Calculated properties

CH2CNC on the (0001) surface of ruthenium by optB88-vdW//rev-vdW-DF2 (remark: the same calculation in rev-vdW-DF2 missed its lab check) -> E_f [CH4(g)/NH3(g)/H2(g) reference] 3.83 eV
nitrogen substituting for oxygen in amorphous InGaZnO4 generated with a cooling rate of 3 K/ps, at an O site originally bonded to Ga at 1.88 Å, Zn at 2.02 Å, Zn at 2.10 Å, In at 2.29 Å, Fermi level at the conduction band minimum, against ½N2 and ½O2 by HSE06 (relaxed in HSE06) (remark: a learned potential made the glass; not checked against measurements, and a related check on crystals missed; one site in one model) -> defect formation energy E^f[X^q] for q = 0 4.54 eV, defect formation energy E^f[X^q] for q = -1 3.67 eV
MoHCp adsorbed on Mo(110) by RPBE//rev-vdW-DF2 (remark: the same calculation in rev-vdW-DF2 missed its lab check) -> E_form (ref. Mo(s), CH4(g), H2(g)) 5.80 eV